Task: estimate the r2SCAN meta-GGA result for an O atom (bonded to 3 In; 3.46 Å from the defect) at interstitial H (charge -1; as a hydroxyl; nearest metals Zn at 2.5 Å, In at 2.5 Å, In at 2.6 Å, Zn at 2.6 Å and In at 3.6 Å) in amorphous InGaZnO₄ with a low mass density of 5.24 g cm⁻³ (remark: not checked against measurements; a learned potential made the glass; metals trap two of the electrons, and in HSE06 such forms are almost never as stable as charge +1; includes a lasting rearrangement of the glass; without the cell's charged background, about 0.2 eV higher per unit of positive charge; with the core hole its sign may differ).
Answer: initial-state O 1s core-level binding energy shift relative to the O average in the defect-free film 0.05 eV and O 1s binding energy shift in the initial-state approximation, relative to the same atom without the defect 0.11 eV

Task: estimate the transition-state theory on ωB97M(2)//PBE0-D3(BJ) result for the gas-phase reaction AlHMe2 + NH3 → AlHMe(NH2) + CH4 (remark: not checked against measurements; the barrier from the reactants' complex may be much higher).
Answer: log10 of the pseudo-first-order rate constant in s⁻¹ at 100 Pa of co-reactant and 200 °C -0.2, log10 of the pseudo-first-order rate constant in s⁻¹ at 100 Pa of co-reactant and 300 °C 0.3 and log10 of the pseudo-first-order rate constant in s⁻¹ at 100 Pa of co-reactant and 400 °C 0.7

Task: estimate the PBEsol on HSE06 geometries result for a missing O atom adjacent to a missing Hf atom in ferroelectric orthorhombic HfO₂ (charge -1, spin 1/2, on the O site with 3 Hf at a mean 2.10 Å, about C1 symmetry, nucleus: Hf with 7 O at 2.03 to 2.25 Å, 2.08 Å from the atom with the most spin) (remark: this charge is never the stable one; the electron may be partly the host's own; the isotropic part lacks core polarization).
Answer: Hf-177 isotropic HFCC -17.8 MHz and axial hyperfine constant b of hafnium-177 with A∥ = a + 2b 0.32 MHz

Task: estimate the RPBE-D3//r²SCAN+rVV10 result for HCl on α-cristobalite SiO₂ (101) with 4.9 F per square nanometre (coverage 0.61 per nm², intact) (remark: not checked against measurements).
Answer: energy of adsorption, negative when adsorption is favorable -0.20 eV

Q: What does r²SCAN+rVV10 give for 1H-WSe₂ monolayer, free-standing, with two side-by-side Se vacancies in the upper Se plane and one Li atom (at the transition state for passing through)?
A: The sheet deformation energy is 3.75 eV.

Q: What does rev-vdW-DF2 give for CH2C adsorbed on Ni(111) (remark: this method missed its lab check)?
A: The E_f (vs. CH₄(g), H₂(g)) is 2.02 eV.

Q: What does ωB97M-V//r²SCAN+rVV10 give for the reaction Si-H* + SiCl4 → Si-SiCl3* + HCl on hydrogen-terminated silicon (110) surface with one H atom on each topmost Si (1.25 nm² cell) (remark: r2SCAN+rVV10 missed its lab check on barriers)?
A: The reaction barrier from the adsorbed state is 3.08 eV and the apparent activation energy relative to the separated reactants is 2.71 eV.

Q: What does r2SCAN meta-GGA give for interstitial H at the coincidence interface of B20 CoSi(001) with O-terminated α-quartz SiO2(0001) (most stable interstitial site, one solute atom per 1.54 nm², matched at 8:7 surface cells, rotated by 0°, SiO2 strained by 2.9% and 1.8%) (remark: not checked against measurements; an idealized interface, with no sites tried inside the SiO2; the partner has distorted; the host has moments that may be an artifact; the interface was relaxed in a higher electronic state)?
A: The energy change on segregation from an interstitial site in bulk CoSi (negative if energetically favourable) is -1.26 eV.

Q: What does r2SCAN meta-GGA give for a N-on-O substitution adjacent to a C-on-O substitution in monoclinic Ga₂O₃ (in its lowest form at each charge) (remark: its two charges lie on unlike sites or axes; not checked against measurements)?
A: The (1+/1-) thermodynamic transition level above the valence band edge is 1.84 eV, the pressure coefficient of the (+1/-1) charge transition level with respect to the valence band edge is 0 meV/GPa and the pressure coefficient of the energy separation from the (+1/-1) level up to the CBM is 45 meV/GPa.

Task: estimate the r²SCAN+rVV10 result for the etch step (*N)SiF3 + CHF3(g) → *N(CHF2) + SiF4(g) (CHF3 breaking the last Si-N back bond; once the site has reacted with 2 HF) on β-Si3N4(0001) with 6.0 F and 6.0 NH per nm² (1.50 nm² cell).
Answer: bond length of the newly formed N–C bond in the product state 1.42 Å

Task: estimate the r²SCAN ΔSCF on r²SCAN+rVV10 geometries result for an I atom (in I3Si; bonded to Si; one of 3 alike) of reacted SiI4 (split into I3Si (on O) and I (with no bond to the surface)) on OH-terminated amorphous Al₂O₃ (7.2 OH nm⁻²) (coverage 0.90 per nm²) (remark: not checked against measurements; one small patch, and a learned potential made the glass; the surface is metastable, as it has a lower form; other products may be lower).
Answer: I 3d5/2 binding energy minus that of I bonded to Si in gaseous SiI₄ -1.17 eV, ΔBE_initial(I 3d5/2) vs. I bonded to Si in SiI₄(g) -0.46 eV and final-state term of ΔBE(I 3d5/2) vs. gas-phase SiI₄ (reference I bonded to Si) -0.71 eV

Task: estimate the ωB97M-V//ωB97X-D3(BJ) result for gaseous Mo(PhEt)⁻ (doublet, anion of: (ethylbenzene)molybdenum).
Answer: E_elec(S = 3/2) − E_elec(S = 1/2) 0.36 eV